Calculated properties

At the SevenNet-l3i5 (machine-learned potential) level, BiGaNi₂ (Pmn2₁) (uniaxially strained by -0.75% along [001]) shows a mean atomic volume of 16.1 Å^3/atom.